r²SCAN predicts that the double perovskite Ba2ScSbO6 (100) surface has a surface energy γ of 1.23 J/m2.

r2SCAN+rVV10 predicts that the orthorhombic ordered Mg0.75Cd0.25O (100) surface (No. 31) has a surface energy γ of 1.52 J/m2.

r²SCAN predicts that the cubic perovskite BaTiO3 (100) surface has a surface energy γ of 1.14 J/m2.

r2SCAN+U gives the monoclinic AlCrO3 (22-1) surface (No. 15) (remark: may be polar) a surface energy γ of 1.59 J/m2.

r²SCAN gives the triclinic Bi14WO24 (1-11) surface (No. 1) a surface energy γ of 0.25 J/m2.

r²SCAN gives the tetragonal Na5Ca2 (105) surface (No. 139) a surface energy γ of 0.32 J/m2.

r²SCAN gives the rhombohedral Ni3Pd4 (10-17) surface (No. 166) a surface energy γ of 1.59 J/m2.

r²SCAN gives the orthorhombic W2BeB (111) surface (No. 38) a surface energy γ of 3.19 J/m2.

r²SCAN gives the cubic Pb2ScTaO6 (110) surface a surface energy γ of 1.06 J/m2.

r²SCAN predicts that the hexagonal ordered Sc1.5Ga0.5N (0001) surface (No. 194) has a surface energy γ of 2.02 J/m2.

r²SCAN gives the monoclinic ordered Mg0.75Zn0.25O (11-1) surface (No. 8) a surface energy γ of 1.40 J/m2.

r2SCAN+U predicts that the rhombohedral NiGeO3 (11-20) surface (No. 161) has a surface energy γ of 1.64 J/m2.

r2SCAN+rVV10 predicts that the tetragonal Tl2ZnSnTe4 (321) surface (No. 121) has a surface energy γ of 0.39 J/m2.

r²SCAN gives the hexagonal CaCdPb (21-31) surface (No. 189) a surface energy γ of 0.68 J/m2.

r²SCAN gives the langasite-type Sr3Ga3TaSi2O14 (10-10) surface a surface energy γ of 1.13 J/m2.

r²SCAN gives the rhombohedral ScNbNi2Sn2 (0001) surface (No. 160) (non-spin-polarized) (remark: may be polar) a surface energy γ of 1.64 J/m2.